{"formula": "GePt3Si3Ti", "sg": "Pm, #6", "case": "+2% axial strain in the [010] direction", "xc": "GGA-PBEsol", "volume [Å^3/atom]": 15}
{"formula": "SeTeZn2", "sg": "P3m1, #156", "xc": "PET-OMat-S+D3(BJ) (machine-learned potential)", "volume [Å^3/atom]": 25}
{"formula": "Mo2O12TeW", "sg": "P4, #75", "case": "under biaxial strain of -2.25% in the (100) plane", "xc": "r²SCAN", "volume [Å^3/atom]": 13}
{"formula": "BaCaAl7Ga", "sg": "P2", "case": "-1% biaxial strain in the (010) plane", "xc": "SevenNet-l3i5 (machine-learned potential)", "volume [Å^3/atom]": 22}
{"formula": "AlAs2Ga2P", "sg": "P3m1, #156", "xc": "LDA", "volume [Å^3/atom]": 21}
{"formula": "BaCaO6Ti2", "sg": "P4/mmm, #123", "case": "12 GPa", "xc": "rigid-ion Morse (force field)", "volume [Å^3/atom]": 11}
{"formula": "SiTi2", "sg": "Fd-3m, #227", "xc": "GGA-PBEsol", "volume [Å^3/atom]": 17}
{"formula": "CaGa2As2", "sg": "R-3m", "xc": "GGA-PBE", "volume [Å^3/atom]": 24}